Q: What does binary-encounter-Bethe (BEB) theory on Hartree-Fock orbitals with an ωB97M-V threshold give for gaseous [CuI]2 (name: copper monoiodide dimer) (remark: not checked against measurements; Hartree-Fock's electronic state may differ from DFT's)?
A: The total ionisation cross section σ_ion for 10 eV electrons is 0.349 Å², the total ionisation cross section σ_ion for 12 eV electrons is 1.75 Å², the total ionisation cross section σ_ion for 15 eV electrons is 4.10 Å², the total ionisation cross section σ_ion for 20 eV electrons is 7.51 Å², the total ionisation cross section σ_ion for 30 eV electrons is 11.6 Å² and the total ionisation cross section σ_ion for 50 eV electrons is 14.7 Å².

Q: What does transition-state theory on PBE0-D3(BJ) give for the gas-phase reaction SiHCl3 → SiCl2 + HCl (remark: not checked against measurements)?
A: The log10 k∞ (s⁻¹) at 200 °C is -16.1, the log10 k∞ (s⁻¹) at 300 °C is -10.8 and the log10 k∞ (s⁻¹) at 400 °C is -7.1.

Q: What does r²SCAN give for an O atom (bonded to 1 In, 1 Ga and 2 Zn; to 2 In and 2 Zn without the defect; 2.76 Å from the defect) at an O vacancy holding one H (charge -1; as H on metal; the missing O was bonded to 1 In and 2 Zn; nearest metals Zn at 1.9 Å, Zn at 2.2 Å, In at 2.4 Å, In at 2.8 Å and Zn at 3.1 Å) in amorphous mixed oxide of indium, gallium and zinc in the atomic proportions 2:1:3 (remark: not checked against measurements; a learned potential made the glass; it may ionize in a larger cell; metals trap two of the electrons, and in HSE06 such forms are almost never as stable as charge +1; without the cell's charged background, about 0.2 eV higher per unit of positive charge; with the core hole its sign may differ)?
A: The initial-state O 1s binding energy relative to the average for oxygen in the defect-free film is -0.54 eV and the O 1s binding energy shift in the initial-state approximation, relative to the same atom without the defect is 0.14 eV.

Task: estimate the rev-vdW-DF2 result for the sublimation 1/2 Mg2(iPr-amd)4(s) → MgC16H34N4(g) (molecular crystal, space group C2/c, 2 formula units per primitive cell) (remark: this method missed its lab check on differences between like compounds; this functional's sublimation energies depend on the pseudopotentials).
Answer: electronic sublimation energy (no vibrational corrections) 140.7 kJ mol⁻¹ and molar enthalpy of sublimation at T = 298 K, taken as the electronic sublimation energy minus 2RT 135.7 kJ mol⁻¹

Q: What does PBEsol give for a random distribution of interstitial nitrogen in Ru (ruthenium) (No. 194) (3.1 per 100 lattice sites)?
A: The typical N–N nearest-neighbor distance is 5.06 angstrom, the typical nearest-neighbor distance from N to Ru is 1.99 angstrom and the typical Ru–Ru nearest-neighbor distance is 2.60 angstrom.

Task: estimate the PW6B95-D3(BJ)//ωB97X-D3(BJ) result for the reactant complex of the gas-phase ligand exchange MoH2Cp2 + Zn(C2H5)2 → MoH(C2H5)Cp2 + ZnH(C2H5) (singlet) (remark: not checked against measurements).
Answer: ΔH_298 with respect to the isolated reactants -45.2 kJ mol⁻¹

Q: What does LAK ΔSCF on r²SCAN geometries give for a Zn atom (neighbours O at 1.87, 1.92, 2.00 and 2.02 Å; nearest metal Zn at 2.86 Å; 2.52 Å from the defect) at interstitial H (charge +1; as a hydroxyl; nearest metals Zn at 2.5 Å, In at 2.5 Å, Zn at 2.7 Å, In at 2.8 Å and Ga at 3.5 Å) in amorphous mixed oxide of indium, gallium and zinc in the atomic proportions 3:1:2 (remark: not checked against measurements; a learned potential made the glass; includes a lasting rearrangement of the glass; without the cell's charged background, about 0.2 eV higher per unit of positive charge)?
A: The Zn 2p BE shift vs. mean Zn BE of the defect-free film is 0.46 eV.

Task: estimate the LAK ΔSCF on r²SCAN geometries result for the metal atom (of those within 4 Å) whose 1s level changes most at an O vacancy (charge +2) in a-InGaZnO4 cooled at a rate of 270 × 10¹² K/s (remark: not checked against measurements; a learned potential made the glass; without the cell's charged background, about 0.2 eV higher per unit of positive charge; most sites include a lasting rearrangement of the glass).
Answer: mean Ga 2p core-level binding-energy shift over 8 Ga sites (relative to the Ga mean in the defect-free film) 0.73 eV, lowest shift in Ga 2p core-electron binding energy (ΔCEBE) among 8 gallium sites, measured from the gallium mean in the defect-free film 0.33 eV, shift in Ga 2p core-electron binding energy (ΔCEBE) from the Ga average of the film without defects, maximum of 8 gallium sites 1.36 eV, mean Zn 2p core-level binding-energy shift over 11 Zn sites (relative to the Zn mean in the defect-free film) 0.49 eV, lowest shift in Zn 2p core-electron binding energy (ΔCEBE) among 11 zinc sites, measured from the zinc mean in the defect-free film -0.37 eV and shift in Zn 2p core-electron binding energy (ΔCEBE) from the Zn average of the film without defects, maximum of 11 zinc sites 0.90 eV

Q: What does scalar-relativistic MP2 give for the Al + Y system (two neutral atoms in free space) (lowest electronic state found, relative to the separate atoms) (remark: not checked against measurements)?
A: The interatomic potential at 0.25 Å is 5898.4 eV, the interatomic potential at 0.3 Å is 3840.7 eV, the interatomic potential at 0.35 Å is 2632.0 eV, the interatomic potential at 0.4 Å is 1887.8 eV, the interatomic potential at 0.45 Å is 1398.2 eV and the interatomic potential at 0.5 Å is 1043.3 eV.

Q: What does B2GP-PLYP-D3(BJ)//ωB97X-D3(BJ) give for the gas-phase dissociative electron attachment e⁻ + SnH2(AsH3) → SnH(AsH3) + H⁻ (remark: not checked against measurements)?
A: The thermochemical threshold E_th(0 K) is 2.08 eV.

Task: estimate the HSE06 result for Pd at a substitutional site in diamond cubic silicon (net spin 1 μB at charge +1 and 0 μB at charge 0) (remark: the spin is unsure; the carrier changes its orbital on the way; from an extrapolated curve; such barriers missed their lab check, and real ones can be far lower).
Answer: classical hole-capture energy barrier from the crossing of the configuration-coordinate curves, initial charge 0 0.06 eV

Q: What does transition-state theory on rev-vdW-DF2//r²SCAN+rVV10 give for the reaction [C5H7O2]* + Ru(EtCp)2 → EtCp* + [C5H7O2]Ru(EtCp)* (Ru(EtCp)2 = bis(ethylcyclopentadienyl)ruthenium) at a full inhibitor layer of acetylacetone (enol) (bound by Hacac → C5H7O2* + ½ H2; 2.7 per nm²) on bare tungsten(110) (1.48 nm² cell, gas at 10 Pa) (remark: not checked against measurements; from a constrained structure, not a true saddle; with estimated vibrations)?
A: The log10 k_fwd (k_fwd in s⁻¹, adsorbed reactant) at 250 °C is -37.1.

Task: estimate the rev-vdW-DF2//r²SCAN+rVV10 result for the etch step (*O)SiF3 + H2S(g) → *OH + SiF3(SH)(g) (H2S breaking the last Si-O back bond; once the site has reacted with 2 HF) on amorphous SiO2 with a surface OH density of 4.1 nm⁻² (at the Si that starts bonded to F at 1.56, F at 1.57, F at 1.57 and O at 1.60 Å, whose 1.60 Å bond breaks, 1.45 nm² cell) (remark: not checked against measurements; one patch of a glass that a learned potential made; one site of one small amorphous model; the surface is metastable, as it has a lower form).
Answer: initial-state adsorption energy E_ad (negative for binding) -0.42 eV, ΔE (separated reactants → separated products) 0.79 eV, reaction energy E_rxn (separated reactants to separated products, best of the sites sampled) 0.59 eV and reaction energy before product desorption (relative to isolated reactants) 0.33 eV

Q: What does rev-vdW-DF2 give for an adlayer of atomic Pt on Si-terminated PtSi(011) (axes b < a < c) (1.58 nm² cell) (remark: not checked against measurements; the surface itself rearranges; may be far too high, as forms that rebuild the surface were set aside)?
A: The adlayer formation energy per adsorbate at 17.7/nm², with bulk Pt as the reference state is 0.01 eV.

Task: estimate the HSE06 at r²SCAN's lattice result for Si incorporated on the Hf sublattice paired with the Hf vacancy in monoclinic hafnium oxide (No. 14) (charge -4, C1 symmetry).
Answer: ⟨d(Si–O)⟩ over 2 O neighbors of the defect Si 1.577 angstrom

Q: What does r²SCAN-D4//ωB97X-D3(BJ) give for the gas-phase ion-pair formation e⁻ + Zr(OEt)3 → Zr(OEt)2⁺ + OEt⁻ + e⁻ (remark: not checked against measurements)?
A: The thermochemical threshold E_th(0 K) is 9.06 eV.